DFT results

monoclinic HfO2, Cu interstitial (Cu_i), μ_tot(q = +2) = 1 μB, μ_tot(q = +1) = 0 μB | HISS | mass-weighted atomic displacement between the relaxed +2 and +1 charge states 8.52 amu^½ Å | largest atom displacement on changing charge state, +2/+1 0.93 Å